Q: What does r2SCAN meta-GGA give for HfNiAu (I4mm)?
A: The DOS(E<sub>F</sub>) (with SOC) is 0.35 per eV per atom.

Task: estimate the r2SCAN meta-GGA result for Ni<sub>2</sub>Pt<sub>3</sub>Ge (Cmmm).
Answer: largest local spin moment inside an integration sphere 1.06 μ_B

Task: estimate the r2SCAN meta-GGA result for Y<sub>2</sub>Ni<sub>15</sub>Ru<sub>2</sub> (R-3m).
Answer: shortest Ni–Ni bond length 2.38 Å, shortest Ru–Ru bond length 2.39 Å and shortest Y–Ni bond length 2.92 Å

Task: estimate the r2SCAN meta-GGA result for Sr<sub>2</sub>Pd<sub>4</sub>GaAs<sub>3</sub> (P-4m2).
Answer: Pd 4d PDOS per atom integrated over occupied states 9.3, DOS-weighted average of E − E<sub>F</sub> over occupied Pd 4d states -3.37 eV, Ga 4s PDOS per atom integrated over occupied states 1.4, DOS-weighted average of E − E<sub>F</sub> over occupied Ga 4s states -6.33 eV, Ga 4p PDOS per atom integrated over occupied states 2.1 and DOS-weighted average of E − E<sub>F</sub> over occupied Ga 4p states -2.99 eV

Q: What does r2SCAN+U give for Ba<sub>4</sub>NiOs<sub>2</sub>O<sub>12</sub> (R-3m)?
A: The net magnetization is 0.18 T and the spin polarization at E<sub>F</sub> is 100 %.

Q: What does r2SCAN+rVV10 give for Tl<sub>3</sub>CeSm<sub>2</sub>S<sub>6</sub> (C2/m) (remark: 4f levels left out)?
A: The theoretical band gap is 0.90 eV.

Q: What does r2SCAN meta-GGA give for LaCu4P2 (R-3m)?
A: The orbital-resolved DOS at E<sub>F</sub> for La 5d (eV⁻¹ per La atom) is 0.49, the orbital-resolved DOS at E<sub>F</sub> for La 4f (eV⁻¹ per La atom) is 0.055, the orbital-resolved DOS at E<sub>F</sub> for Cu 3d (eV⁻¹ per Cu atom) is 0.038 and the orbital-resolved DOS at E<sub>F</sub> for P 3p (eV⁻¹ per P atom) is 0.075.

Task: estimate the r2SCAN+rVV10 shifted to the HSE06 gap result for CeBr<sub>3</sub>F (Pmma).
Answer: refractive index n (λ → ∞) 2.45, optical permittivity ε<sub>opt</sub> 6.00, n(589 nm) 3.09, double refraction at long wavelengths 0.405, birefringence value (Δn) at λ = 589 nm 1.120 and optical absorption edge at 1 μm⁻¹ (direct transitions only) 1.64 eV